Calculated properties

Formula & Case & Method & Remark & Bader charge per area on the Si (positive = electron loss) [e/nm²] \\
\hline
fcc Cu(111)/Si/fcc Cu(111) junction with 3 Si atoms per nm² & stack order from bottom to top, close-packed directions parallel, twin-related electrodes & r2SCAN & an idealized interface & 0.2 \\
the CsCl-type RuAl(110) / 7.9 Si atoms per nm² / CsCl-type RuAl(110) junction & listed from the bottom up, close-packed rows parallel & r2SCAN & an idealized interface & 4.4 \\